Calculated properties

formula  space group  case  theory  (0/-2) CTL above the VBM [eV]  (0/-2) CTL below the CBM [eV]
SrSiO₃  Pm3̄m  native oxygen interstitial (Oᵢ)  r2SCAN with HSE06 band edges  4.42  0.29